Computed values

crystal & space group & method & softest optical mode frequency at q = 0 (negative if unstable) [cm⁻¹] \\
\hline
Ni₅CuPtMn & Pmmm & SevenNet-0 (machine-learned potential) & 76.07 \\
NbP & I4₁md & PBEsol & 180.5 \\